First-principles data

Within HSE06@PBE, a sheet of Pd3P2S8 (space group P-3m1) (3 layers) is found to have a valence band maximum below the vacuum level of 7.1 eV.
A sheet of SnBeS2 (space group Cm) (2 layers) was studied in HSE06@PBE (remark: doubtful), where its valence band maximum below the vacuum level equals 6.3 eV.